compound; space group; case; method; result
Zr3AuC; Cmcm; -; r²SCAN; "lattice constant a 3.395 Å; lattice constant b 11.75 Å; lattice constant c 9.096 Å; density 8.832 g/cm³; mean distance to the nearest neighbour 2.427 Å; shortest distance between two atoms 2.303 Å"
Mg5Ag2Zn; Pbam; neutral Zn vacancy, 32-atom cell, from the pure elements; GGA-PBEsol; formation energy 0.30 eV
ordered In0.375Ga0.625P0.25Sb0.75; Pmm2, no. 25; Ga_{Sb} (q = 0) (site 3 of 6), supercell size: 32 atoms, reference: pure elements; GGA-PBEsol; formation energy 0.88 eV
ZrPtGe(0 0 1) surface; Pnma, no. 62; thickness t = 7.7 Å; GGA-PBEsol; density of states within about 0.2 eV of the Fermi level 0.723 states/eV per atom